beta-ZrSi in Cmcm
functional: RPBE
remark: not checked against measurements
spin-summed Fermi surface area: 12.8 Å⁻²
average carrier speed at the Fermi level: 5.96 ×10⁵ m/s
g(EF), electronic density of states per atom at the Fermi level: 0.259 states/(eV atom)

NbRh in P2/m
functional: r2SCAN+SOC
remark: not checked against measurements; the lattice has imaginary phonons at 295 K in one or more functionals
spin-summed Fermi surface area: 38.7 Å⁻²
average carrier speed at the Fermi level: 4.69 ×10⁵ m/s
g(EF), electronic density of states per atom at the Fermi level: 0.956 states/(eV atom)

LuPt2Si2 in I4/mmm
functional: GGA-PBEsol
remark: not checked against measurements; the lattice has imaginary phonons at 295 K in one or more functionals
spin-summed Fermi surface area: 27.5 Å⁻²
average carrier speed at the Fermi level: 5.76 ×10⁵ m/s
g(EF), electronic density of states per atom at the Fermi level: 0.539 states/(eV atom)

Au2TiAl in Fm-3m
functional: HSE06
remark: not checked against measurements; the lattice has imaginary phonons at 295 K in one or more functionals; this method has a lower state, which isn't used
spin-summed Fermi surface area: 22.7 Å⁻²
average carrier speed at the Fermi level: 7.26 ×10⁵ m/s
g(EF), electronic density of states per atom at the Fermi level: 0.335 states/(eV atom)

L11 PtCu in R-3m
functional: RPBE
remark: not checked against measurements
spin-summed Fermi surface area: 35.9 Å⁻²
average carrier speed at the Fermi level: 7.87 ×10⁵ m/s
g(EF), electronic density of states per atom at the Fermi level: 0.419 states/(eV atom)

SrPt3Al2 in P6/mmm
functional: LAK
remark: not checked against measurements; the lattice has imaginary phonons at 295 K in one or more functionals
spin-summed Fermi surface area: 20.0 Å⁻²
average carrier speed at the Fermi level: 10.6 ×10⁵ m/s
g(EF), electronic density of states per atom at the Fermi level: 0.242 states/(eV atom)

LiRhIn2 in Fm-3m
functional: HSE06
remark: not checked against measurements
spin-summed Fermi surface area: 32.4 Å⁻²
average carrier speed at the Fermi level: 11.4 ×10⁵ m/s
g(EF), electronic density of states per atom at the Fermi level: 0.302 states/(eV atom)

Nb2B3 in Cmcm
functional: LAK
remark: not checked against measurements
spin-summed Fermi surface area: 28.3 Å⁻²
average carrier speed at the Fermi level: 7.12 ×10⁵ m/s
g(EF), electronic density of states per atom at the Fermi level: 0.270 states/(eV atom)

Mg2Ni3P in R-3m
functional: LAK
remark: not checked against measurements
spin-summed Fermi surface area: 28.5 Å⁻²
average carrier speed at the Fermi level: 5.30 ×10⁵ m/s
g(EF), electronic density of states per atom at the Fermi level: 0.517 states/(eV atom)

HfIr3 in Pm-3m
functional: r2SCAN+SOC
remark: not checked against measurements
spin-summed Fermi surface area: 34.0 Å⁻²
average carrier speed at the Fermi level: 5.39 ×10⁵ m/s
g(EF), electronic density of states per atom at the Fermi level: 0.686 states/(eV atom)

NbAu2 in P6/mmm
functional: HSE06
remark: not checked against measurements; the lattice has imaginary phonons at 295 K in one or more functionals
spin-summed Fermi surface area: 16.5 Å⁻²
average carrier speed at the Fermi level: 8.99 ×10⁵ m/s
g(EF), electronic density of states per atom at the Fermi level: 0.224 states/(eV atom)

AlB2 in P6/mmm
functional: RPBE
remark: not checked against measurements
spin-summed Fermi surface area: 34.0 Å⁻²
average carrier speed at the Fermi level: 15.0 ×10⁵ m/s
g(EF), electronic density of states per atom at the Fermi level: 0.129 states/(eV atom)

Zr3Al in Pm-3m
functional: GGA-PBEsol
remark: not checked against measurements
spin-summed Fermi surface area: 21.3 Å⁻²
average carrier speed at the Fermi level: 4.27 ×10⁵ m/s
g(EF), electronic density of states per atom at the Fermi level: 0.655 states/(eV atom)

LiRhAl2 in Fm-3m
functional: HSE06
remark: not checked against measurements
spin-summed Fermi surface area: 36.7 Å⁻²
average carrier speed at the Fermi level: 10.6 ×10⁵ m/s
g(EF), electronic density of states per atom at the Fermi level: 0.302 states/(eV atom)

half-Heusler MgPtSb
functional: HSE06
remark: not checked against measurements
spin-summed Fermi surface area: 26.7 Å⁻²
average carrier speed at the Fermi level: 10.4 ×10⁵ m/s
g(EF), electronic density of states per atom at the Fermi level: 0.357 states/(eV atom)

SrAg2Si2 in I4/mmm
functional: TASK
remark: not checked against measurements
spin-summed Fermi surface area: 19.8 Å⁻²
average carrier speed at the Fermi level: 9.64 ×10⁵ m/s
g(EF), electronic density of states per atom at the Fermi level: 0.261 states/(eV atom)

YNi2Ge2 in I4/mmm
functional: HSE06
remark: not checked against measurements; this method has a lower state, which isn't used
spin-summed Fermi surface area: 28.0 Å⁻²
average carrier speed at the Fermi level: 7.37 ×10⁵ m/s
g(EF), electronic density of states per atom at the Fermi level: 0.445 states/(eV atom)

Al8Mo3 in C2/m
functional: LAK
remark: not checked against measurements; it has a gap in HSE06, so may be no metal
spin-summed Fermi surface area: 0.623 Å⁻²
average carrier speed at the Fermi level: 2.63 ×10⁵ m/s
g(EF), electronic density of states per atom at the Fermi level: 0.0296 states/(eV atom)

Ti2Rh in I4/mmm
functional: HSE06
remark: not checked against measurements
spin-summed Fermi surface area: 19.6 Å⁻²
average carrier speed at the Fermi level: 5.85 ×10⁵ m/s
g(EF), electronic density of states per atom at the Fermi level: 0.317 states/(eV atom)

LaOs2Si2 in I4/mmm
functional: TASK
remark: not checked against measurements
spin-summed Fermi surface area: 19.1 Å⁻²
average carrier speed at the Fermi level: 6.19 ×10⁵ m/s
g(EF), electronic density of states per atom at the Fermi level: 0.384 states/(eV atom)

LuOs2Si2 in I4/mmm
functional: TASK
remark: not checked against measurements
spin-summed Fermi surface area: 25.7 Å⁻²
average carrier speed at the Fermi level: 5.68 ×10⁵ m/s
g(EF), electronic density of states per atom at the Fermi level: 0.498 states/(eV atom)

NiAs-type NiBi in P63/mmc
functional: r²SCAN
remark: not checked against measurements
spin-summed Fermi surface area: 33.8 Å⁻²
average carrier speed at the Fermi level: 7.60 ×10⁵ m/s
g(EF), electronic density of states per atom at the Fermi level: 0.657 states/(eV atom)

LuOs2 in P63/mmc
functional: RPBE
remark: not checked against measurements
spin-summed Fermi surface area: 28.4 Å⁻²
average carrier speed at the Fermi level: 3.30 ×10⁵ m/s
g(EF), electronic density of states per atom at the Fermi level: 1.09 states/(eV atom)

Hf2Ni2Sn in P4/mbm
functional: LAK
remark: not checked against measurements; the lattice has imaginary phonons at 295 K in one or more functionals
spin-summed Fermi surface area: 17.6 Å⁻²
average carrier speed at the Fermi level: 5.53 ×10⁵ m/s
g(EF), electronic density of states per atom at the Fermi level: 0.348 states/(eV atom)